Within PET-MAD-S 1.6 (machine-learned potential), a neutral Ar interstitial in CoIrSr2Si2 (P-4m2) (24-atom cell, from the pure elements) is found to have a formation energy E_f of 1.3 eV.
Within r²SCAN, a neutral Ni vacancy (13-fold site) in PtNi3Si2 (P4mm) (24-atom cell, from the pure elements) is found to have a formation energy E_f of 1.1 eV.